First-principles data

crystal; case; theory; result
CH* + O* → OH* + C* on the Rh(211) surface; -; rev-vdW-DF2; "stretched C-H bond length in the TS geometry (bond breaking) 1.35 Å; forming H-O bond distance at the TS 1.22 Å; ν‡ (magnitude of the imaginary frequency, fixed slab) 1385 cm^-1; net charge on the adsorbate at the saddle point (Bader partitioning) -0.88 e; ZPE correction to the forward barrier -0.10 eV"
reaction Ru(PhEt)(chd)* → Ru(cyclo[C(CHCH3)CHCHCHCHCH])(chd)* + H* on Ru(0001) precovered with 3.8 NH per nm²; 1.59 nm² cell, PhEt: ethylbenzene, chd: 1,3-cyclohexadiene; rev-vdW-DF2; "stretched C-H bond length in the TS geometry (bond breaking) 1.47 Å; ν‡ (magnitude of the imaginary frequency, fixed slab) 883 cm^-1; net charge on the adsorbate at the saddle point (Bader partitioning) -0.29 e; ZPE correction to the forward barrier -0.14 eV"
the reaction Mo(PhEt)* → Mo(cyclo[C(CHCH3)CHCHCHCHCH])* + H* on Mo(111); PhEt: ethylbenzene; rev-vdW-DF2; "stretched C-H bond length in the TS geometry (bond breaking) 1.48 Å; ν‡ (magnitude of the imaginary frequency, fixed slab) 610 cm^-1; net charge on the adsorbate at the saddle point (Bader partitioning) -1.05 e; ZPE correction to the forward barrier -0.24 eV"
H-elimination step cyclo[C(CHC)CCHCHCH]* → cyclo[C(CHC)CCCHCH]* + H* on an Ir(111) slab; -; rev-vdW-DF2; "stretched C-H bond length in the TS geometry (bond breaking) 1.49 Å; ν‡ (magnitude of the imaginary frequency, fixed slab) 766 cm^-1; net charge on the adsorbate at the saddle point (Bader partitioning) -0.61 e; ZPE correction to the forward barrier -0.14 eV"
reaction Rh(acac)3* → Rh(CH3C(O)CC(CH3)O)(acac)2* + H* on Al/Rh-terminated RhAl(110); acac: acetylacetonate; rev-vdW-DF2; "stretched C-H bond length in the TS geometry (bond breaking) 1.75 Å; ν‡ (magnitude of the imaginary frequency, fixed slab) 778 cm^-1; net charge on the adsorbate at the saddle point (Bader partitioning) -1.25 e; ZPE correction to the forward barrier -0.15 eV"